Simulation summary

orthorhombic BaO7Te2Zn [Ama2, orthorhombic], under biaxial strain of -3% in the (001) plane / hybrid DFT (HSE06) (remark: without LO-TO splitting) / highest Γ-point phonon frequency 841 cm-1
tetragonal AlV3 [P4/mmm, tetragonal], under biaxial strain of -0.8% in the (100) plane / DFT (PBEsol) (remark: without LO-TO splitting) / highest Γ-point phonon frequency 337 cm-1
Nb4CN [Cmmm], on the lattice of Hf4CN / DFT (r2SCAN) (remark: without LO-TO splitting) / highest Γ-point phonon frequency 529 cm-1
tetragonal Fe2NiW [I4/mmm, tetragonal] / PET-OMat-S (machine-learned potential) (remark: without LO-TO splitting) / highest Γ-point phonon frequency 245 cm-1
tetragonal GaHfScZn [P4mm, tetragonal] / PET-OMat-S (machine-learned potential) (remark: without LO-TO splitting) / highest Γ-point phonon frequency 215 cm-1
PtCuAl2 [I4/mmm] / DFT (r2SCAN) (remark: without LO-TO splitting) / highest Γ-point phonon frequency 302 cm-1
monoclinic InS3Sc [P21/m, monoclinic], at the lattice parameters of ScInSe3 / DFT (r2SCAN) (remark: without LO-TO splitting) / highest Γ-point phonon frequency 352 cm-1
trigonal Mo2S8TaW [P3m1, trigonal], +1.5% equibiaxial strain in (0001), other strain components zero / r²SCAN+D3(BJ) (remark: without LO-TO splitting) / highest Γ-point phonon frequency 456 cm-1
tetragonal Co2Si2V [I4/mmm, tetragonal] / DFT (PBEsol) (remark: without LO-TO splitting) / highest Γ-point phonon frequency 590 cm-1
NiAs-type CuSn / optB88-vdW (remark: without LO-TO splitting) / highest Γ-point phonon frequency 199 cm-1
tetragonal EuIO4P2 [P4/mmm, tetragonal] / MACE-MPA-0 (machine-learned potential) (remark: without LO-TO splitting) / highest Γ-point phonon frequency 494 cm-1
ZnSiAs2 [R3m], at 1.5 GPa / hybrid DFT (HSE06) (remark: without LO-TO splitting) / highest Γ-point phonon frequency 463 cm-1
TaAu5 [C2/m] / DFT (r2SCAN) (remark: without LO-TO splitting) / highest Γ-point phonon frequency 156 cm-1
trigonal Al3BiInP3 [P3m1, trigonal], under 4.5 GPa / DFT (PBEsol) (remark: without LO-TO splitting) / highest Γ-point phonon frequency 460 cm-1
HfTiPdCu [P4mm] / PET-OMat-S (machine-learned potential) (remark: without LO-TO splitting) / highest Γ-point phonon frequency 253 cm-1
MoCu4 [R-3m], on the lattice of MoPd4 / DFT (PBEsol) (remark: without LO-TO splitting) / highest Γ-point phonon frequency 163 cm-1
orthorhombic bismuth metasilicate [Cmc21, orthorhombic] / DFT (r2SCAN) (remark: without LO-TO splitting) / highest Γ-point phonon frequency 1032 cm-1
tetragonal Ag2Ni [I4/mmm, tetragonal] / EAM (force field) (remark: without LO-TO splitting) / highest Γ-point phonon frequency 198 cm-1
trigonal Al2Mg2S3Te2 [P-3m1, trigonal] / HSE06+D3 (remark: without LO-TO splitting) / highest Γ-point phonon frequency 575 cm-1
Al2Se5 [C2/m], -2% uniaxial strain along [010] / r²SCAN+D3(BJ) (remark: without LO-TO splitting) / highest Γ-point phonon frequency 464 cm-1
Sr2SH2 [I4/mmm] / DFT (r2SCAN) (remark: without LO-TO splitting) / highest Γ-point phonon frequency 987 cm-1
trigonal IrNaS2 [P-3m1, trigonal] / PET-OMAD-S (machine-learned potential) (remark: without LO-TO splitting) / highest Γ-point phonon frequency 342 cm-1
tetragonal Mo3Nb5 [P4/mmm, tetragonal], under biaxial strain of +2% in the (100) plane / hybrid DFT (HSE06) (remark: without LO-TO splitting) / highest Γ-point phonon frequency 242 cm-1
cubic FeOSc3 [Pm-3m, cubic], under biaxial strain of -1% in the (111) plane / PET-OMat-S (machine-learned potential) (remark: without LO-TO splitting) / highest Γ-point phonon frequency 452 cm-1
monoclinic lanthanum disilicate [C2/m, monoclinic] / MACE-MPA-0+D3(BJ) (machine-learned potential) (remark: without LO-TO splitting) / highest Γ-point phonon frequency 1001 cm-1
monoclinic Au2Cs2KP2Rb [Pm, monoclinic], under 4 GPa / hybrid DFT (HSE06) (remark: without LO-TO splitting) / highest Γ-point phonon frequency 336 cm-1
BaCu2Se2 [I4/mmm] / DFT (PBEsol) (remark: without LO-TO splitting) / highest Γ-point phonon frequency 184 cm-1
HgB2C8N8 [P-3m1] / rVV10 (remark: without LO-TO splitting) / highest Γ-point phonon frequency 2264 cm-1
tetragonal P2PbZn [I-42d, tetragonal] / GAM (remark: without LO-TO splitting) / highest Γ-point phonon frequency 308 cm-1
trigonal C5Mo2Si2Ta [P3m1, trigonal] / DFT (PBEsol) (remark: without LO-TO splitting) / highest Γ-point phonon frequency 792 cm-1
rhombohedral Al2As7Ga2In3 [R3m, rhombohedral], at the lattice parameters of In3Ga2Al2Sb7 / DFT (r2SCAN) (remark: without LO-TO splitting) / highest Γ-point phonon frequency 292 cm-1
monoclinic Br4LiSc [P2/m, monoclinic] / PET-OMAD-S+D3(BJ) (machine-learned potential) (remark: without LO-TO splitting) / highest Γ-point phonon frequency 332 cm-1